Q: What does r²SCAN+rVV10 give for a Si atom (in Cl5Si2; bonded to 2 Cl and Si, and to Ge of the surface) of reacted Si2Cl6 (split into Cl5Si2 (on Ge) and Cl (on Ge)) on bare Ge(100), with buckled dimers (p(2×2)) (coverage 0.78 per nm²) (remark: other products may be lower)?
A: The smallest bond length d(Si–Cl) is 2.05 Å, the distance from Si to its farthest bonded Cl neighbor is 2.07 Å, the length of the Si–Si bond is 2.35 Å, the adsorbate–substrate bond distance d(Si–Ge) is 2.36 Å and the Δz above the uppermost heavy atom of the adsorbate-free surface is 1.7 Å.

Task: estimate the r²SCAN+rVV10 result for a Si atom (in Cl3Si; bonded to 3 Cl, and to As of the surface) of reacted SiCl4 (split into Cl3Si (on As) and Cl (on Ga)) on clean In$_{0.5}$Ga$_{0.5}$As(110) (coverage = 0.69/nm2) (remark: the alloy is an ordered stand-in; other products may be lower).
Answer: smallest bond length d(Si–Cl) 2.03 Å, distance from Si to its farthest bonded Cl neighbor 2.08 Å, adsorbate–substrate bond distance d(Si–As) 2.31 Å and Δz above the uppermost heavy atom of the adsorbate-free surface 1.3 Å